[rev-vdW-DF2] substitutional Ir at a site 1.5 Å below the W(100) surface: Ir height above the topmost atoms of the clean surface = -1.25 angstrom, distance of Ir from the ideal lattice position = 0.40 angstrom, nearest Ir–W separation = 2.57 angstrom, Ir Bader charge = -1.09 e, maximal displacement magnitude among host atoms = 0.47 angstrom